{"compound": "strontium dithionate", "space_group": "#148", "method": "r2SCAN", "formation enthalpy [eV atom⁻¹]": -1.82}
{"compound": "KBiF4 (potassium bismuth fluoride)", "space_group": "#62", "method": "r2SCAN", "formation enthalpy [eV atom⁻¹]": -2.79}
{"compound": "SnW2O6 (tin tungsten oxide)", "space_group": "#136", "method": "r2SCAN+U", "formation enthalpy [eV atom⁻¹]": -1.97}
{"compound": "La4In3 intermetallic", "space_group": "#139", "method": "r2SCAN", "formation enthalpy [eV atom⁻¹]": -0.55}
{"compound": "La6Mg23Bi intermetallic", "space_group": "#225", "method": "r2SCAN", "formation enthalpy [eV atom⁻¹]": -0.21}
{"compound": "YRh4Cd", "space_group": "P63mc", "method": "r2SCAN", "formation enthalpy [eV atom⁻¹]": -0.50}
{"compound": "dicalcium cuprate", "space_group": "#71", "method": "r2SCAN+U+rVV10", "formation enthalpy [eV atom⁻¹]": -2.49}
{"compound": "Li3MgCu2GaSi", "space_group": "#115", "method": "r2SCAN", "formation enthalpy [eV atom⁻¹]": -0.26}
{"compound": "CoAuO2", "space_group": "P63/mmc", "method": "r2SCANh", "formation enthalpy [eV atom⁻¹]": -0.95}
{"compound": "CoSc6N4 (cobalt scandium nitride)", "space_group": "#139", "method": "r2SCAN", "formation enthalpy [eV atom⁻¹]": -1.66}
{"compound": "Ga2As2HBr", "space_group": "R3m", "method": "HSE06+D3", "formation enthalpy [eV atom⁻¹]": -0.40}
{"compound": "K4Pr2TeSe2S4", "space_group": "#3", "method": "r2SCAN", "formation enthalpy [eV atom⁻¹]": -1.65}
{"compound": "chalcopyrite MgSnAs2", "method": "r2SCAN+rVV10", "formation enthalpy [eV atom⁻¹]": -0.40}
{"compound": "NaAuSb2 (sodium gold antimonide)", "space_group": "#33", "method": "HSE06", "formation enthalpy [eV atom⁻¹]": -0.26}
{"compound": "chalcopyrite CuAlSe2", "space_group": "I-42d", "method": "r2SCAN+rVV10", "formation enthalpy [eV atom⁻¹]": -0.74}
{"compound": "NbZn2 intermetallic", "space_group": "#194", "method": "r2SCAN", "formation enthalpy [eV atom⁻¹]": -0.23}
{"compound": "Ba4P6N12S", "space_group": "#217", "method": "r2SCAN+rVV10", "formation enthalpy [eV atom⁻¹]": -1.11}
{"compound": "Na4NiO3 (sodium nickel oxide)", "space_group": "#12", "method": "r2SCAN+U", "formation enthalpy [eV atom⁻¹]": -1.27}
{"compound": "ZnAlON", "space_group": "#25", "method": "r2SCAN", "formation enthalpy [eV atom⁻¹]": -1.64}
{"compound": "Y3Al3V2O12", "space_group": "Ia-3d", "method": "r2SCAN", "formation enthalpy [eV atom⁻¹]": -3.41}
{"compound": "HfCdZn4 intermetallic", "space_group": "#216", "system": "nonmagnetic calculation", "method": "r2SCAN", "formation enthalpy [eV atom⁻¹]": -0.01}
{"compound": "TbAu3In2 intermetallic", "space_group": "#194", "method": "r2SCAN", "formation enthalpy [eV atom⁻¹]": -0.60}
{"compound": "V2Mo2O11 (vanadium molybdenum oxide)", "space_group": "#1", "method": "r2SCAN+U", "formation enthalpy [eV atom⁻¹]": -2.04}
{"compound": "BaY4Si5O17", "space_group": "P21/m", "method": "HSE06", "formation enthalpy [eV atom⁻¹]": -3.34}
{"compound": "HfTaW2C (hafnium tantalum tungsten carbide)", "space_group": "#123", "method": "PBEsol", "formation enthalpy [eV atom⁻¹]": -0.31}
{"compound": "Sr2HgTaO6", "space_group": "P-1", "method": "r2SCAN+D3", "formation enthalpy [eV atom⁻¹]": -2.50}
{"compound": "Ag2InAlSe4", "space_group": "I-4", "method": "r2SCAN", "formation enthalpy [eV atom⁻¹]": -0.64}
{"compound": "Rb2TlInSe4 (rubidium thallium indium selenide)", "space_group": "#121", "method": "r2SCAN", "formation enthalpy [eV atom⁻¹]": -0.96}
{"compound": "SnBi3", "space_group": "Im-3m", "method": "r2SCAN+rVV10", "formation enthalpy [eV atom⁻¹]": 0.07}
{"compound": "Rb2NiAs2", "space_group": "Cmcm", "method": "r2SCAN+rVV10", "formation enthalpy [eV atom⁻¹]": -0.52}
{"compound": "lanthanum orthoantimonate", "space_group": "#14", "method": "HSE06", "formation enthalpy [eV atom⁻¹]": -2.42}
{"compound": "LiZr2Ge2 (lithium zirconium germanide)", "space_group": "#127", "method": "r2SCAN", "formation enthalpy [eV atom⁻¹]": -0.69}